DFT results

tetragonal Sc2FeTe2 [I-42d] (treated as non-magnetic) was studied in r2SCAN meta-GGA, where its cell volume per atom equals 21.6 Å3/atom.
PtIrO4 [Fdd2] was studied in DFT (PBEsol), where its cell volume per atom equals 10.6 Å3/atom.